DFT results

uncovered (111) face of CoSi₂ with a terminal silicon–cobalt–silicon trilayer, surface Co atom (bonded to 7 Si, and to Si of the adsorbate; 0.4 Å below the adsorbate-free surface's top heavy atom) beside reacted SiH3(NiPr2) (split into C6H16NSi (on Co and Si) and H (on Co and Si)), surface coverage 0.91 nm⁻² by r2SCAN on r2SCAN+rVV10 geometries (remark: other products may be lower) -> initial-state Bader charge of Co (no core hole) -1.08 e, atoms-in-molecules (AIM) charge on Co with the core vacancy present and its charge counted -0.79 e
bare Co(0001), surface Co atom (bonded to H and 9 Co; level with the adsorbate-free surface's top heavy atom; one of 4 alike) beside reacted H2S (split into S (on Co) and 2 × H (on Co)), coverage 1.19 per nm² by r2SCAN on r2SCAN+rVV10 geometries (remark: other products may be lower) -> initial-state Bader charge of Co (no core hole) 0.07 e, atoms-in-molecules (AIM) charge on Co with the core vacancy present and its charge counted -0.05 e, Co local magnetic moment (spin part, ground state) 1.83 Bohr magnetons, site-resolved Co spin moment after core-hole creation 0.48 Bohr magnetons